Gd3As2Te (P-3m1, No. 164); r²SCAN+rVV10; density: 7.79 g/cm3; E_hull (compound itself excluded from the hull): -9 meV/atom; cohesive energy per atom: 5.35 eV/atom; DOS at EF: 0.27 per eV per atom
MgMnN2 (R-3m, No. 166); r²SCAN+rVV10; density: 4.96 g/cm3; E_hull (compound itself excluded from the hull): -190 meV/atom; cohesive energy per atom: 4.65 eV/atom
CuZn2(BC4N4)3(CN)4 (Cm); r²SCAN+rVV10; density: 1.86 g/cm3; E_hull (compound itself excluded from the hull): 598 meV/atom; cohesive energy per atom: 5.63 eV/atom
MgBe2Te3 (Cc, No. 9); r²SCAN+rVV10; density: 4.57 g/cm3; E_hull (compound itself excluded from the hull): 45 meV/atom; cohesive energy per atom: 3.46 eV/atom
Hf2MnSi2 (C2/m, No. 12); r2SCAN; density: 9.64 g/cm3; E_hull (compound itself excluded from the hull): 42 meV/atom; cohesive energy per atom: 5.79 eV/atom; DOS at EF: 0.53 per eV per atom
SnIrSe (P21/c, No. 14); r2SCAN; density: 10.59 g/cm3; E_hull (compound itself excluded from the hull): 11 meV/atom; cohesive energy per atom: 4.76 eV/atom
CuInSnS4 (I-4, No. 82); r2SCAN; density: 4.25 g/cm3; E_hull (compound itself excluded from the hull): 45 meV/atom; cohesive energy per atom: 3.60 eV/atom [measured: CuInSnS4 (cubic, Fd-3m): density 4.86 g/cm³ (direct density measurement)]
Ag2ZnGeS4 (Pmn21); r²SCAN+rVV10; density: 4.74 g/cm3; E_hull (compound itself excluded from the hull): 13 meV/atom; cohesive energy per atom: 3.51 eV/atom [measured: Ag2ZnGeS4 (tetragonal): density 4.6799 g/cm³ (calculated from X-ray lattice parameters)]
TbNi2In (Pmma); r2SCAN; density: 9.21 g/cm3; E_hull (compound itself excluded from the hull): -16 meV/atom; DOS at EF: 0.61 per eV per atom
ordered Ba0.75Sr0.25Ag (Pm, No. 6); r2SCAN; density: 5.50 g/cm3; E_hull (compound itself excluded from the hull): 4 meV/atom; DOS at EF: 0.66 per eV per atom
ordered CdTe0.25Se0.75 (I-42m, No. 121); r2SCAN; density: 5.57 g/cm3; E_hull (compound itself excluded from the hull): 8 meV/atom; cohesive energy per atom: 2.47 eV/atom
Sr2SiS4 (P21, No. 4); r2SCAN; density: 3.18 g/cm3; cohesive energy per atom: 4.68 eV/atom [measured: Sr2SiS4 (monoclinic, P21/m): density 3.23 g/cm³ (X-ray density)]
Fe2CoB2 (Cmmm, No. 65); r2SCAN; density: 7.18 g/cm3; E_hull (compound itself excluded from the hull): 81 meV/atom; cohesive energy per atom: 5.47 eV/atom; DOS at EF: 0.62 per eV per atom
Zn2FeTi2Sb(PO4)6 (P1, No. 1); r²SCAN+U; density: 3.64 g/cm3; E_hull (compound itself excluded from the hull): 73 meV/atom
Ba5Au2O8 (I4/mmm, No. 139); r2SCAN; density: 7.62 g/cm3; E_hull (compound itself excluded from the hull): -21 meV/atom; cohesive energy per atom: 4.75 eV/atom
Ca7MgIr16O48 (P-1); r2SCAN; density: 7.57 g/cm3; cohesive energy per atom: 5.08 eV/atom
Ca3Zr2O7 (Cmc21, No. 36); r²SCAN+rVV10; density: 4.29 g/cm3; E_hull (compound itself excluded from the hull): 27 meV/atom; cohesive energy per atom: 6.78 eV/atom
Pd2Sb3Se (P-3m1, No. 164); r²SCAN+rVV10; density: 8.12 g/cm3; E_hull (compound itself excluded from the hull): 135 meV/atom; cohesive energy per atom: 3.60 eV/atom; DOS at EF: 0.36 per eV per atom
Ca23ZnTi4O32 (Cmmm, No. 65); r²SCANh; density: 3.41 g/cm3; E_hull (compound itself excluded from the hull): 28 meV/atom
CsCuZrSe3 (Cmcm, No. 63); r2SCAN; density: 5.36 g/cm3; E_hull (compound itself excluded from the hull): -76 meV/atom; cohesive energy per atom: 4.32 eV/atom
KScSe4 (P4/nbm); r²SCAN+rVV10; density: 4.49 g/cm3; E_hull (compound itself excluded from the hull): 29 meV/atom; cohesive energy per atom: 3.88 eV/atom
SiPN3 (Cc); r2SCAN; density: 2.99 g/cm3; cohesive energy per atom: 5.29 eV/atom
LiY(CO3)2 (I-42d, No. 122); r2SCAN; density: 3.47 g/cm3; E_hull (compound itself excluded from the hull): 7 meV/atom; cohesive energy per atom: 6.10 eV/atom
KAu2Bi2 (I4/mmm, No. 139), without spin polarization; r2SCAN; density: 9.55 g/cm3; cohesive energy per atom: 2.63 eV/atom; DOS at EF: 0.355 per eV per atom